We ran rev-vdW-DF2 on the tantalum vanadium molybdenum oxide TaVMo2O11 (space group R3m) (remark: doubtful) and found that its hole mass (harmonic mean over directions) is 2.542 m_e.
We ran SOGGA11 on Pb4Se3Sn4Te5 (space group Cm) (remark: doubtful) and found that its hole mass (harmonic mean over directions) is 0.226 m_e.
We ran vdW-DF3-opt2 on Ca6GeN6Si (space group R3) and found that its hole mass (harmonic mean over directions) is 1.210 m_e.
We ran GGA-PBEsol on the mercury aluminum gallium selenide HgAlGaSe2 (space group C2/m) and found that its hole mass (harmonic mean over directions) is 0.321 m_e, its shear modulus (Hill average) is 10.11 GPa, its Young's modulus (Hill average) is 25.98 GPa, its highest zone-centre vibration of the computed cell is 394.9 cm⁻¹, its energy of mixing from HgGa2Se2 and HgAl2Se2 in the C2/m structure is -12.64 meV/atom and its Poisson's ratio (Hill average) is 0.285.
When Pb2SO5 (space group C2/m) is calculated with r²SCAN (remark: doubtful), the hole mass (harmonic mean over directions) is 1.849 m_e.
When Ba2I2MgS2 (space group I4/mmm) is calculated with GGA-PBEsol, the hole mass (harmonic mean over directions) is 0.861 m_e, the shear modulus (Hill average) is 19.98 GPa, the Young's modulus (Hill average) is 50.58 GPa, the elastic constant C11 is 73.80 GPa, the elastic constant C12 is 28.03 GPa and the elastic constant C13 is 17.95 GPa.
When the scandium bismuth aluminum oxide ScBi2AlO6 (space group P21/c) is calculated with r²SCAN, the hole mass (harmonic mean over directions) is 1.216 m_e, the shear modulus (Hill average) is 78.57 GPa, the Young's modulus (Hill average) is 206.0 GPa, the Poisson's ratio (Hill average) is 0.311 and the longitudinal speed of sound in a polycrystal is 5.926 km/s.
We ran r²SCAN on AsNPt (space group P213) and found that its hole mass (harmonic mean over directions) is 0.397 m_e.